{"formula": "Mg2Mo3O8", "sg": "R3m", "xc": "r2SCAN", "magnetization M [μB per atom]": 0.00}
{"formula": "Bi₂ZnRa₂", "sg": "Ibam", "xc": "r2SCAN+rVV10", "magnetization M [μB per atom]": 0.00}
{"formula": "Co₄FeMnGe₂", "sg": "R3̄m", "xc": "r2SCAN", "magnetization M [μB per atom]": 1.38}
{"formula": "InLu₃Se₆", "sg": "R3̄", "xc": "PBEsol", "magnetization M [μB per atom]": 0.00}
{"formula": "Rh₃BaGe₂", "sg": "Imma", "xc": "r2SCAN", "magnetization M [μB per atom]": 0.00}
{"formula": "PtNiGe", "sg": "P4/nmm", "xc": "r2SCAN", "magnetization M [μB per atom]": 0.00}
{"formula": "AlNi₂Gd₂C", "sg": "Immm", "xc": "r2SCAN", "magnetization M [μB per atom]": 2.63}
{"formula": "Ba2Bi2O5", "sg": "C2/c", "xc": "r2SCAN+rVV10", "magnetization M [μB per atom]": 0.00}
{"formula": "Pt₄LaK", "sg": "F4̄3m", "xc": "r2SCAN+rVV10", "magnetization M [μB per atom]": 0.00}
{"formula": "PtPdMg", "sg": "Cmmm", "xc": "r2SCAN", "magnetization M [μB per atom]": 0.00}
{"formula": "cubic Na₂S", "xc": "r2SCAN", "magnetization M [μB per atom]": 0.00}
{"formula": "KSiHS", "sg": "C2/m", "xc": "r2SCAN+rVV10", "magnetization M [μB per atom]": 0.00}